First-principles data

Compound  Symmetry  Case  Theory  Remark  Average electron effective mass [m_0]  measured
BaCaTi2O6  Fm-3m  +0.75% equibiaxial strain in (111)  r²SCAN  doubtful: the result may have an error that comes from the set-up or the analysis  0.63  -
sulvanite-type copper tantalum sulfide  -  -  LDA  -  1.19  -
tetragonal germanium oxide  -  4.5 GPa  RPBE+U  -  0.21  -
InAl3As4  P-43m  +2.25% [001] uniaxial strain  GGA-PBEsol  -  0.08  -
sulphur  P3221  -  PBEsol+D3  -  0.46  -
Sn2ZrGeO8  Pmm2  -  GGA-PBE  -  0.21  -
ferroelectric orthorhombic hafnium dioxide  -  +1% [100] uniaxial strain  GGA-PBEsol  -  1.64  -
titania-B  -  +3% equibiaxial strain in (001)  GGA-PBEsol  doubtful  3.04  unstrained TiO2 (anatase, I41/amd): electron mass 1 m_e (single crystal)
Mg2Cd2Se3Te  P3m1  -  r²SCAN  -  0.16  -
ZnSc2GeO6  P-6m2  -  r²SCAN  -  0.55  -
Mo3WS8  Imm2  +1% [100] uniaxial strain  r²SCAN  doubtful  0.59  -
In4Ga2P3As3  Cm  -  r²SCAN  -  0.05  -
Pb2SnTiO6  P4mm  -  GGA-PBEsol  -  0.49  -
Sc2BiAlO6  P-6m2  -  SCAN  doubtful  0.66  -
Li2SnMoO6  R3  -  SCAN  -  0.90  -
In4PAs3  Cm  -  rSCAN  doubtful: the gap is so narrow that the bands may be inverted  0.02  -